Computed values

DFT-r2SCAN run on C on O's site near the interface of amorphous HfO2 on amorphous InGaZn4O7, 0.2 Å into the amorphous HfO2 from interface 1 (remark: one site in one model; one charge is only metastable; includes a wider rearrangement of the stack; an unsure charge correction; its depth differs with its charge; the same calculation in HSE06 missed its lab check) finished: +6/+5 trap level above the valence band edge of amorphous InGaZn₄O₇ = 2.15 eV, +6/+4 trap level above the valence band edge of amorphous InGaZn₄O₇ = 1.35 eV